crystal	functional	remark	standard deviation over sites of the reaction energy per H of filling the vacancy from H2 gas (charge 0 when empty and +1 when filled, Fermi level at the conduction band minimum) [eV]	standard deviation over sites of the reaction energy per H of filling the vacancy from H2 gas (charge +2 when empty and +1 when filled, Fermi level at the conduction band minimum) [eV]
an O vacancy holding one H in amorphous Al-Sn-Zn oxide (Al:Sn:Zn = 1:2:4)	r2SCAN	a learned potential made the glass; not checked against measurements	0.49	0.29